Computed values

When the (010) facet of ScTi4N5 [Immm] is calculated with r²SCAN, the WF is 2.61 eV. We ran the RPA on formation and cohesion (on r²SCAN's orbitals) on MnRu2Al3 [P4/mmm] and found that its cohesive energy E_coh from ACFDT-RPA is 4.79 eV/atom. We ran r²SCAN on ZnBe3Se4 [I-42m] and found that its magnetic moment per atom is 0.00 μ_B/atom. When LiBC [P6_3/mmc] is calculated with r²SCAN, the calculated density is 2.17 g/cc, the decomposition energy (negative if stable) is -87 meV atom⁻¹ and the E_coh is 5.58 eV/atom.